Computed values

compound & symmetry & system & functional & remark & result \\
\hline
initially bare Al(111), then modified (added H: 7.3 per nm²) & - & recoil ejection of AlH from the surface, kick along the outward normal to the group AlH as a whole, which has 2 Al-Al and 3 Al-H bonds to the surface and whose Al lies 1.58 Å below the highest atom, 0.83 nm² cell at 0 K, one trajectory after a recoil of 3.967 eV, the departing fragment being the kicked atoms with any ligands that hung on them, less any that have broken away & r2SCAN molecular dynamics & the fragment may still share charge with the slab where its flight was stopped & retarding force on the leaving fragment at 10.15 fs 2.11 eV/Å; retarding force on the leaving fragment at 21.87 fs 2.91 eV/Å; retarding force on the leaving fragment at 37.5 fs -0.37 eV/Å; retarding force on the leaving fragment at 55.28 fs -0.13 eV/Å; retarding force on the leaving fragment at 72.87 fs 1.11 eV/Å \\
MoBr4 on CH3-precovered Mo(110) (7.1 CH3/nm²) & - & slab area 1.12 × 10⁻¹⁴ cm² per cell & optB88-vdW//rev-vdW-DF2 & the same calculation in rev-vdW-DF2 missed its lab check on clean surfaces; an adsorbed state may be short-lived; it may split as it lands & adsorption energy relative to that on the clean surface (positive = destabilized) 4.86 eV \\
an antiparallel bilayer of MgBr2 sliding from AbC AcB to AbC BaC stacking & - & sites lettered from the bottom, anions in capitals & DFT-LDA & not checked against measurements & shear domain wall energy (Frenkel-Kontorova model) 0.405 eV/nm; tensile domain wall energy (Frenkel-Kontorova model) 0.663 eV/nm; tensile domain wall width (Frenkel-Kontorova model) 5.84 nm \\
amorphous InGaZnO4 of low density (4.75 g/cm³) & - & In atom (bonded to 5 O; 3.82 Å from the defect) at an O vacancy holding two H (charge 0; as two H on metals; the missing O was bonded to 1 In and 3 Zn; nearest metals Zn at 1.8 Å, In at 1.9 Å, Zn at 2.0 Å, Zn at 3.2 Å and Zn at 3.2 Å) & HSE06 on r2SCAN geometries & such values missed their lab check, which had only other elements; a learned potential made the glass; includes a lasting rearrangement of the glass; the sign means little, as η is near 1 & QCC C_Q for In-115 74 MHz \\
cubic Al3GaP4 & P-43m, cubic & Ru_Ga, ordered alloy & r2SCAN with HSE06 band edges & such peaks were too low in GaN & peak photon energy emitted if electron capture by the +1 charge state is radiative 0.97 eV \\
β-Si3N4(0001) surface with 6.0 NH2/nm² and 6.0 NH/nm² & - & reaction N-AlEt2* + NH3 + NH3 → N-AlEt(NH2)* + C2H6 + NH3 (co-reactant's ligand exchange; following N-H* + AlEt3 → N-AlEt2* + C2H6; the grafted Al is bonded to one N and two NH2 of the surface), simulation box cross-sectional area: 1.50 nm2 & HSE06-D3(BJ)//r2SCAN+rVV10 & not checked against measurements & ΔE from infinitely separated reactants to infinitely separated products -0.50 eV; overall reaction energy at the most favourable site found (isolated reactants → isolated products) -1.18 eV; energy change on going from infinitely separated reactants to surface-bound products, before any desorb -1.07 eV; desorption energy of both gaseous products 0.57 eV \\
second transition state in the aqueous cleavage of the Ga-O bond of Ga(OH)2(H2O)-OZn(OH)(H2O)2 (a cluster model of an oxide of In, Ga, Zn or Sn, such as IGZO or ITO) by H2O2 (keeping its O-O bond) & - & 3 further explicit waters, etchant at 1 mol/L, a path on which the metal first binds the new group; at this point: Ga-O breaks & B3LYP-D4/C-PCM & - & modulus of the imaginary frequency ωi 83 cm^-1 \\
Ga-Zn-O in the amorphous phase (Ga:Zn at. ratio 1:5) & - & Zn atom (bonded to 4 O; 3.04 Å from the defect) at an O vacancy holding two H (charge +2; as one H on metal and a hydroxyl; the missing O was bonded to 4 Zn; nearest metals Zn at 1.9 Å, Zn at 1.9 Å, Zn at 2.3 Å, Zn at 2.9 Å and Zn at 3.1 Å) & r²SCAN & such values missed their lab check; a learned potential made the glass & ⁶⁷Zn C_Q 19.7 MHz; EFG tensor asymmetry 0.86 \\
the reaction Al(CH2CHCH2)Cl2* → Al(CH2CHCH2)Cl* + Cl* on Al-terminated NiAl(100) & - & - & harmonic transition-state theory on RPBE//rev-vdW-DF2 & - & log10(kf/s⁻¹) at 200 °C 11.9; log10(kf/s⁻¹) at 300 °C 12.0; log10(kf/s⁻¹) at 400 °C 12.1; base-10 logarithm of the per-site reverse rate constant in s⁻¹ at 300 °C and unit coverages 8.7; common logarithm of the reaction probability per molecule striking the surface from the gas at 300 °C 0.0 \\
F-covered bixbyite In2O3(111) with 3.4 F atoms per nm² & - & reaction In(tfac)3* → In vacancy + In(tfac)3(g) (tfac = trifluoroacetylacetonate) at a top In atom (originally bonded to 3 O and 3 F), periodic surface cell, 1.78 nm² in area & rev-vdW-DF2//r2SCAN+rVV10 & not checked against measurements; a state may be metastable & energy cost of releasing the etch product from the surface into the gas phase 2.09 eV \\
cubic Sc2O3 & Ia-3 & F on O's site next to Zr on Sc's site, charge 0, on the Sc site with 6 O at 2.08 to 2.16 Å & r²SCAN & such values missed their lab check, which had only other elements & initial-state contribution to the Sc 2p XPS binding-energy shift from the pristine crystal, averaged over 2 atoms 2.7 Å from the defect centre 0.34 eV; Sc 2p binding energy shift relative to defect-free bulk in the initial-state approximation (single atom 3.1 Å from the defect centre) 0.21 eV; Sc 2p binding energy shift relative to defect-free bulk in the initial-state approximation (single atom 4.2 Å from the defect centre) -0.44 eV; Sc 2p binding energy shift relative to defect-free bulk in the initial-state approximation (single atom 4.4 Å from the defect centre) -0.28 eV; Sc 2p binding energy shift relative to defect-free bulk in the initial-state approximation (single atom 4.5 Å from the defect centre) -0.57 eV \\
*CH3I → *CH3 + *I on Ni2Al3(10-11) (Al-terminated) & - & - & harmonic transition-state theory on RPBE//rev-vdW-DF2 & - & log10(kf/s⁻¹) at 200 °C 8.6; log10(kf/s⁻¹) at 300 °C 9.3; log10(kf/s⁻¹) at 400 °C 9.8; base-10 logarithm of the per-site reverse rate constant in s⁻¹ at 300 °C and unit coverages -10.9; common logarithm of the reaction probability per molecule striking the surface from the gas at 300 °C -3.8 \\
α-Al2O3 & - & As_O, total magnetic moment 0 μB for q = +1 and 1 μB for q = 0 & HISS & a lower electronic state was found; such values missed their lab check & vertical optical emission energy, conduction band to defect, charge +1 before capture 2.24 eV; E_opt (vertical), electron photoionization to the conduction band from charge 0 6.81 eV; vertical emission energy for recombination of a valence band hole with the defect in charge state 0 2.64 eV; vertical excitation energy from the VBM to the defect level, initial charge state +1 7.21 eV \\
CH3I on the Si/Ti-terminated C54 TiSi2(131) surface (a < b < c setting) & - & - & RPBE//rev-vdW-DF2 & the same calculation in rev-vdW-DF2 missed its lab check on binding energies & harmonic-oscillator adsorption free energy at 10 Pa, 200 °C 0.68 eV; harmonic-oscillator adsorption free energy at 10 Pa, 300 °C 0.90 eV; harmonic-oscillator adsorption free energy at 10 Pa, 400 °C 1.12 eV \\
non-crystalline In–Ga–Zn oxide with [In]:[Ga]:[Zn] = 1:4:1 & - & O atom (bonded to 2 Ga and 1 Zn; 3.93 Å from the defect) at interstitial H (charge +1; as a hydroxyl; nearest metals Ga at 2.3 Å, Ga at 2.6 Å, In at 2.7 Å, Zn at 3.0 Å and Ga at 3.2 Å) & r²SCAN & not checked against measurements; a learned potential made the glass; without the cell's charged background, about 0.2 eV higher per unit of positive charge; with the core hole its sign may differ & initial-state O 1s core-level shift (CLS) from the mean O binding energy in the defect-free film -0.19 eV; initial-state O 1s core-level binding energy shift relative to the same atom in the defect-free structure 0.22 eV \\
formation of Ga(CH2)(CH3)2 and CHF3 from Ga(CH3)3 and CF3 via gas-phase abstraction & - & - & PW6B95-D3(BJ)//ωB97X-D3(BJ) & the same calculation in ωB97M-V missed its lab check on activation energies & activation enthalpy at 298 K relative to the separated reactants on the doublet surface 27.0 kJ/mol \\